We ran GGA-PBE on zirconium mononitride (ZrN) (Fm-3m) (on the lattice of TiN) and found that its DOS near E_F (about ±0.2 eV) is 0.252 states/eV per atom and its average Fermi velocity is 12.43 10⁵ m/s.
We ran PBE+D3(BJ) on AgInBi (Imm2) (-2% uniaxial strain along [010]) and found that its DOS near E_F (about ±0.2 eV) is 0.441 states/eV per atom, its average Fermi velocity is 9.189 10⁵ m/s and its σ_uniaxial (tensile > 0) is -0.653 GPa.